compound; system; method; remark; energy relative to the rutile phase [meV per formula unit]
α-PbO2-type TiO2 with 4 Sb for Ti and 1 Ti vacancy in 12 formula units; lowest-energy configuration found, zero stress; DFT-PBEsol; "the same calculation in r2SCAN+rVV10 missed its lab check; the rutile cell can't hold a distortion that may lower it; these methods wrongly put other TiO2 phases below rutile; the α-PbO2-type cell's phonons weren't tested"; -25.6
lutetium-doped TiO2 anatase with interstitial hydrogen (1 Lu in place of Ti and 1 H_int in 16 formula units); lowest-energy configuration found, zero stress; r2SCAN+rVV10; "this method missed its lab check; the rutile cell can't hold a distortion that may lower it; these methods wrongly put other TiO2 phases below rutile"; 8.2
TiO2:V (anatase, 4 V in place of Ti plus 1 vacant Ti site per 12 f.u.); lowest-energy configuration found, zero stress; r2SCAN+rVV10; "this method missed its lab check; another form of the cell is lower in this method; these methods wrongly put other TiO2 phases below rutile"; -4.8
lead-doped TiO2 anatase with interstitial hydrogen (1 Pb in place of Ti and 2 H_int in 16 formula units); lowest-energy configuration found, zero stress; r2SCAN+rVV10; "this method missed its lab check; the rutile cell can't hold a distortion that may lower it; these methods wrongly put other TiO2 phases below rutile"; -18.7